First-principles data

InSe (indium(II) selenide) in Pnnm, (001) face, 8.3 Å film by PBEsol+D3(BJ) → ionization energy 5.4 eV